Calculated properties

Formula	Space group	System	Functional	Result	experiment
tetragonal Nb8In	I4/mmm, No. 139	-	PET-OMAD-S (machine-learned potential)	atomic volume 18 Å3/atom	-
trigonal Cr2PdTe6	P-31m, No. 162	-0.5% uniaxial deformation along [11-20]	rev-vdW-DF2	net magnetic moment μ 0.6 μB/atom	-
NdPt2Si2	I4/mmm	-	MACE-MPA-0 (machine-learned potential)	atomic volume 18 Å3/atom	-
trigonal Tl2LiMnH6	P-3m1, No. 164	under an applied pressure of 2 GPa	PBEsol+DMFT	largest long-lived d-shell local moment in the paramagnetic state 2.099 Bohr magnetons; instantaneous d-shell moment (maximum over sites) 2.490 Bohr magnetons	-
Mg2Cd5Te7	R3m	+2.25% biaxial strain in the (0001) plane	GGA-PBEsol	harmonic average of the effective mass of holes over crystal directions 0.219 mₑ; ΔE vs. the undeformed cell 6.950 meV/atom; mean in-plane stress (negative in compression) 1.506 GPa	-
pyrite-type PtN2	-	(001) in-plane biaxial strain of -1.6%	DFT-LDA	atomic volume 9 Å3/atom	-
orthorhombic ordered W0.5Mo0.5S2	Amm2, No. 38	-	r²SCAN+rVV10	length of lattice vector a 3.182 Å; b 12.62 Å; c 5.492 Å; density 6.143 g/cc; average nearest-neighbor distance ⟨d_NN⟩ 2.403 Å	-
rhombohedral Mg2AgO6I	R3, No. 146	-	GGA-PBEsol	absorption edge at α = 10 μm⁻¹ 3.453 eV; 589 nm reflectivity 12.97 %; optical constant n at 589 nm 2.075; imaginary refractive index (589 nm) 0.287; optical constant n at 193 nm 2.118; imaginary refractive index (193 nm) 0.558	-
monoclinic Ca2NbN3	C2/c, No. 15	-	PET-MAD-S 1.6 (machine-learned potential)	Voigt–Reuss–Hill shear modulus 43.71 GPa; Young's modulus (Voigt–Reuss–Hill average) 112.3 GPa; Poisson's ratio from the Hill-averaged bulk and shear moduli 0.285; longitudinal sound velocity v_l (polycrystalline) 6.170 km/s; transverse wave speed c_T in a polycrystalline solid 3.386 km/s; Debye temperature Θ_D from the average sound velocity 449.6 K	-
cubic Cu3PO4	P-43m, No. 215	-	vdW-DF2	electronic DOS in a window of about ±0.2 eV centered on the Fermi energy 0.257 states/eV per atom	-
monoclinic HgZn4S2Te3	Cm, No. 8	(001) in-plane biaxial strain of -0.75%	r²SCAN	electron band mass 0.12 mₑ	-
monoclinic Al3RhCo4Ir4	P2/m, No. 10	-	PET-OMat-S (machine-learned potential)	ΔH_f -0.3 eV atom⁻¹	-
MgHf5	P-62m	-	HSE12	electronic DOS in a window of about ±0.2 eV centered on the Fermi energy 0.422 states/eV per atom	-
weberite-type Gd3NbO7	C2221, No. 20	-	r²SCANh	max. atomic spin moment m_s 6.778 Bohr magnetons	-
Cu4Sn	R-3m	-	DFT-LDA	ΔH_f 0.3 eV atom⁻¹	-
L12 FePd3	-	-	WC	electronic DOS in a window of about ±0.2 eV centered on the Fermi energy 0.722 states/eV per atom; DOS spin polarization near E_F -42.86 %; max. atomic spin moment m_s 3.381 Bohr magnetons	ordered moment 3 μB (for Fe, atomically ordered, neutron diffraction)